First-principles data

At the DFT-r2SCAN level, interstitial H (charge 0; as H on metal; nearest metals Zn at 1.7 Å, Zn at 1.8 Å, In at 2.3 Å, In at 2.7 Å and Zn at 3.5 Å) in amorphous InZnO_x (In/Zn = 1/2) (remark: not checked against measurements; a learned potential made the glass; this form is never the stable one in HSE06) shows an overall ESR hyperfine broadening from In, Ga and H nuclei (standard deviation σ) of 17.8 mT, an overall ESR hyperfine broadening from In, Ga and H nuclei (standard deviation σ, single dominant nucleus excluded) of 11.4 mT and a normalized participation ratio of the spin density (~160-atom cell) of 0.056.
According to LAK on r2SCAN geometries, an O vacancy (charge +1; the missing O was bonded to 2 In and 1 Ga; nearest metals In at 1.9 Å, In at 2.0 Å, Ga at 2.1 Å, Ga at 2.9 Å and In at 3.5 Å) in low-density amorphous structure of InGaZnO₄ at 5.24 grams per cubic centimetre (remark: not checked against measurements; a learned potential made the glass; this form is never the stable one in HSE06) has an overall ESR hyperfine broadening from In, Ga and H nuclei (standard deviation σ) of 270.3 mT, an overall ESR hyperfine broadening from In, Ga and H nuclei (standard deviation σ, single dominant nucleus excluded) of 103.6 mT and a normalized participation ratio of the spin density (~170-atom cell) of 0.054.